Calculated properties

thermal atomic layer deposition of rhodium on Rh(211) from (1,3-butadiene)(cyclopentadienyl)rhodium with O2 as the co-reactant, doses: 10 Pa for 2 s then 100 Pa for 10 s, with 5 s purges
functional: a mean-field microkinetic model on RPBE//rev-vdW-DF2 (worse than guessing on published processes)
remark: this model missed its lab check; every site acts as a step edge in the model; the precursor already loosens a ligand as it lands; the model has no sink for the precursor's carbon, so any that stays limits growth; crowding rests on a rough rule; saturation is unsure, as dense layers rebuild the surface; no growth of Rh, with solid C favoured; that may be false, as this functional puts deposition too far uphill
net Rh deposition per ALD cycle at 100 °C: 0.00 atoms/nm²